rhombohedral CaAgAu$_{2}$Zn$_{4}$ (R-3m, no. 166)
functional: r2SCAN
ε$_{1}$ at 633 nm: -17
ε″(633 nm): 16

tetragonal La$_{2}$Pt$_{2}$In (P4/mbm, no. 127)
functional: r2SCAN
ε$_{1}$ at 633 nm: -0.23
ε″(633 nm): 15

tetragonal Ti$_{2}$WPt (P4/mmm, no. 123)
functional: r2SCAN
ε$_{1}$ at 633 nm: -8.1
ε″(633 nm): 29

B20 RhSi (P213)
functional: r2SCAN
ε$_{1}$ at 633 nm: 13
ε″(633 nm): 8.9

orthorhombic BaSrPd$_{2}$Tl$_{4}$ (Amm2, no. 38)
functional: r2SCAN
ε$_{1}$ at 633 nm: -1.6
ε″(633 nm): 17

tetragonal NiCuZn$_{2}$ (P4/mmm, no. 123)
functional: r2SCAN
ε$_{1}$ at 633 nm: 0.15
ε″(633 nm): 13

tetragonal La$_{2}$Pt$_{4}$AgP$_{3}$ (P-4m2, no. 115)
functional: r2SCAN
ε$_{1}$ at 633 nm: 8.1
ε″(633 nm): 14

ErP (Fm-3m)
functional: r2SCAN
ε$_{1}$ at 633 nm: 7.6
ε″(633 nm): 10

hexagonal Ti$_{4}$ZnInO$_{2}$ (P-6m2, no. 187)
functional: r2SCAN
ε$_{1}$ at 633 nm: -1.5
ε″(633 nm): 22

hexagonal Sc$_{3}$Mg$_{2}$Pt$_{3}$ (P6$_{3}$/mcm, no. 193)
functional: r2SCAN
ε$_{1}$ at 633 nm: -6.9
ε″(633 nm): 15

monoclinic Ca$_{2}$Pd$_{2}$Ga$_{3}$ (C2/m, no. 12)
functional: r2SCAN
ε$_{1}$ at 633 nm: -3.6
ε″(633 nm): 16

Sr2AuAs2 (C2/m)
functional: r²SCAN+rVV10
ε$_{1}$ at 633 nm: 11
ε″(633 nm): 12